the Cu2Ni3Ru(11-20) surface [P3m1] (5.1 Å thick) was studied in DFT-r2SCAN (remark: doubtful), where its work function Φ equals 4.3 eV.
Within DFT-PBEsol, a (010) film of IrMn2 (≈7 Å thick, Ir → Ru substitution at the outermost Ir sites) (remark: doubtful) is found to have a work function Φ of 4.5 eV.
Within DFT-PBEsol, the Au2YMg(110) surface [P4/mmm] (9.6 Å thick) is found to have a work function Φ of 3.5 eV.
the Zn4AgAu3(11-20) surface [R-3m] (11.0 Å thick) was studied in DFT-PBEsol, where its work function Φ equals 4.8 eV.
Within BEEF-vdW, a (001) film of RhLa3Se2 (approximately 9 Å thick, indexed in the ordered unit cell, with S on the outermost Se sites) is found to have a work function Φ of 2.7 eV.
the Al3Ag5(11-20) surface [R3m] (7.3 Å thick) was studied in HISS, where its work function Φ equals 4.3 eV.
the ordered K2.5Li0.5Sb(10-10) surface [R-3m] (8.6 Å thick) was studied in HISS, where its work function Φ equals 2.5 eV.
Within DFT (LDA), a (10-10) film of In6MgCa2 (approximately 11 Å thick, indexed in the ordered unit cell, with Al on the outermost In sites) is found to have a work function Φ of 3.7 eV.